Computed values

| compound | symmetry | system | method | remark | result |
|---|---|---|---|---|---|
| NbW3Te8 | P-6m2 | - | SCAN | doubtful | D(E) averaged from about 0.4 eV below to about 0.4 eV above E_F 0.264 states/eV per atom |
| HfNb3N4 | Pmm2 | - | r2SCAN+rVV10 | - | D(E) averaged from about 0.4 eV below to about 0.4 eV above E_F 0.309 states/eV per atom |
| W3Mo2Si10 | Fmmm | - | r2SCAN | - | D(E) averaged from about 0.4 eV below to about 0.4 eV above E_F 0.095 states/eV per atom |
| Re2S3Se | P-3m1 | - | PBE+D3(BJ) | - | D(E) averaged from about 0.4 eV below to about 0.4 eV above E_F 0.707 states/eV per atom |
| HfTi5N6 | P-1 | (100) biaxial strain, ε = +2.4% | PBE | doubtful: it relaxed to a cell whose proportions differ from the given one's by over 8% | D(E) averaged from about 0.4 eV below to about 0.4 eV above E_F 0.422 states/eV per atom; strain energy E_s 19.74 meV per atom; direction-averaged in-plane stress σ_ip (positive for tension) 12.35 GPa |
| MnFeNi2 | Imm2 | (001) biaxial strain, ε = +0.5% | PBEsol | - | D(E) averaged from about 0.4 eV below to about 0.4 eV above E_F 1.371 states/eV per atom; highest spin moment of any atom 2.291 Bohr magnetons; strain energy E_s 0.512 meV per atom; direction-averaged in-plane stress σ_ip (positive for tension) 1.423 GPa |
| Mg14AgSb | P-6m2 | -2% uniaxial strain parallel to [0001] | TPSS | - | D(E) averaged from about 0.4 eV below to about 0.4 eV above E_F 0.391 states/eV per atom |
| W2TiVO8 | Pmmm | (001) biaxial strain, ε = +3% | PBE | doubtful | D(E) averaged from about 0.4 eV below to about 0.4 eV above E_F 0.684 states/eV per atom; strain energy E_s 33.40 meV per atom; direction-averaged in-plane stress σ_ip (positive for tension) 15.44 GPa |
| Pt4Ni4GeSi7 | Pm | - | AM05 | - | D(E) averaged from about 0.4 eV below to about 0.4 eV above E_F 0.322 states/eV per atom |
| Pb3SnNb2O9 | P4/mmm | lattice fixed to that of Pb3SnTi2O9 | r2SCAN | - | D(E) averaged from about 0.4 eV below to about 0.4 eV above E_F 0.262 states/eV per atom |
| TiRuPt2Si8 | P2/m | at 4 GPa | PBEsol | - | D(E) averaged from about 0.4 eV below to about 0.4 eV above E_F 0.375 states/eV per atom |
| Nb2WMoS8 | Pmm2 | - | rev-vdW-DF2 | doubtful: the average over energy may be far from the value at the Fermi level itself, and can even change the other way | D(E) averaged from about 0.4 eV below to about 0.4 eV above E_F 0.444 states/eV per atom |